Computed values

Within r2SCAN+rVV10, Pd(111) on Ca-ended CaSnO3(010) (orthorhombic perovskite structure) (remark: this method failed a lab check: a work of adhesion's change between two substrates) is found to have an ideal work of separation (W_sep) of 1.19 J/m^2, a work of adhesion Wad (at most 2γ_metal) of 1.19 J/m^2 and a wetting angle of 112 degrees.

Within r2SCAN+rVV10, P4/nmm HfSiS(001) on Cmcm BaCu4S3(021) (remark: this method failed a lab check: work of separation) is found to have a separation work of 0.643 J/m^2.

Within r2SCAN+rVV10, Fm-3m TiN(100) on Pm-3m CsAu(100) (remark: this method failed a lab check: work of separation) is found to have a separation work of 0.537 J/m^2.

Within r2SCAN+rVV10 with HSE06 band edges, hexagonal BaAgSb (0001) deposited on gallium selenide (0001) [P63/mmc] is found to have a band offset VBM(film) − VBM(substrate) of 2.13 eV and a band offset CBM(film) − CBM(substrate) of 0.688 eV.

Within r2SCAN+rVV10, hexagonal gallium nitride (10-10)/rhombohedral aluminum fluoride (01-12) is found to have a separation work of 0.990 J/m^2, a shortest interfacial contact distance of 1.89 angstrom and a potential step due to the interface dipole of -1.80 eV.

Within r2SCAN+rVV10 with HSE06 band edges, hexagonal indium nitride (11-20) deposited on cubic strontium titanate (110), coincidence cell 2 is found to have a band offset VBM(film) − VBM(substrate) of 1.51 eV and a band offset CBM(film) − CBM(substrate) of -1.14 eV.

orthorhombic rubidium trisulfide (100)/cubic magnesium sulfide (100) was studied in r2SCAN+rVV10, where its separation work equals 0.305 J/m^2, its shortest interfacial contact distance equals 2.49 angstrom and its potential step due to the interface dipole equals -0.225 eV.

Pnnm CuSe2(010) on P63/mmc Ru(10-11) was studied in r2SCAN+rVV10, where its separation work equals 3.24 J/m^2, its shortest interfacial contact distance equals 2.39 angstrom and its junction contact potential equals 0.246 eV.

titanium disilicide (010) [Fddd]/trigonal CaMg2As2 (10-11), coincidence cell 2 was studied in r2SCAN+rVV10 (remark: this method failed a lab check: work of separation), where its separation work equals 0.988 J/m^2.

Within r2SCAN+rVV10 with HSE06 band edges, NaCl-type potassium iodide (110) deposited on orthorhombic La3TaO7 (110), coincidence cell 2 is found to have a band offset VBM(film) − VBM(substrate) of -0.202 eV and a band offset CBM(film) − CBM(substrate) of -0.418 eV.

Within r2SCAN+rVV10, cubic thorium mononitride (100)/tetragonal Ga2AsP (001) [zincblende (100)] (remark: this method failed a lab check: work of separation) is found to have a separation work of 1.99 J/m^2.

Within r2SCAN+rVV10, tetragonal InGaSb2 (100) [zincblende (110)]/tetragonal tin dioxide (110) is found to have a separation work of 0.952 J/m^2, a shortest interfacial contact distance of 1.93 angstrom and a potential step due to the interface dipole of -1.44 eV.

Within r2SCAN+rVV10 with HSE06 band edges, cubic indium arsenide (100) deposited on orthorhombic Sr2In2O5 (100) is found to have a band offset VBM(film) − VBM(substrate) of 0.480 eV and a band offset CBM(film) − CBM(substrate) of -1.53 eV.

Within PBEsol, O9 Sb2 Sr1 Ta2 (space group Fmm2) is found to have a crystallographic density Dx of 7.19 g/cm3 and an energy relative to competing phases of 28 meV atom⁻¹.

Within r2SCAN+rVV10, lanthanum aluminate (10−14) (rhombohedral perovskite type) with a niobium (110) overlayer (remark: this method failed a lab check: a work of adhesion's change between two substrates) is found to have an ideal work of separation (W_sep) of 1.98 J/m^2, a work of adhesion Wad (at most 2γ_metal) of 1.98 J/m^2 and a wetting angle of 102 degrees.

Within r2SCAN+rVV10 with HSE06 band edges, lithium phosphate (110) (lithiophosphate type) with an indium (101) overlayer is found to have an n-SBH of 4.18 eV.

Within r2SCAN+rVV10, fcc nickel (100)/tetragonal tristrontium silicate (100) is found to have a shortest interfacial contact distance of 1.99 angstrom and a potential step due to the interface dipole of 2.90 eV.

P63/mcm Zr5Al3C(10-11) on Pm-3m TiRu(110) was studied in r2SCAN+rVV10, where its separation work equals 3.67 J/m^2, its shortest interfacial contact distance equals 2.06 angstrom and its junction contact potential equals -1.15 eV.

Within r2SCAN+rVV10, Im-3m Cs(111) on R-3m Al4C3(0001) is found to have a shortest interfacial contact distance of 3.51 angstrom and a potential step due to the interface dipole of -0.554 eV.

Fm-3m TiC(100) on P-4m2 InGaAs2(100) [zincblende (110)], fit 3 was studied in r2SCAN+rVV10 with HSE06 band edges (remark: this method failed a lab check: a barrier's change between two metals on one substrate), where its n-SBH equals -0.396 eV and its p-SBH equals 0.955 eV.

rhombohedral bismuth (0001)/cubic barium fluoride (111) was studied in r2SCAN+rVV10 (remark: this method failed a lab check: work of separation), where its separation work equals 0.318 J/m^2.

strontium fluoride (111) (fluorite type) with an antimony (0001) overlayer was studied in r2SCAN+rVV10 with HSE06 band edges, where its n-SBH equals 4.15 eV.

Within r2SCAN+rVV10, a thallium (10-10) contact to platinum disulfide monolayer is found to have an unrelaxed work of separation W_sep of 0.565 J/m^2, a height of the monolayer above the substrate surface of 2.64 angstrom, a work function Φ of the contact of 3.66 eV and a vacuum-level shift ΔE_vac upon sheet adsorption of 1.29 eV.

body-centered cubic niobium (110)/silica (110) [I-42d], coincidence cell 4 was studied in r2SCAN+rVV10, where its shortest interfacial contact distance equals 2.14 angstrom.